Computed values

MoP in P-6m2, free-standing 3.02 nm thick (0001) film, 19 atomic layers, both faces Mo-terminated, with 5.5 H atoms/nm² adsorbed in an ordered layer on the top face by DFT (r2SCAN) → density of states at the Fermi energy per conductor atom 0.485 states/(eV atom)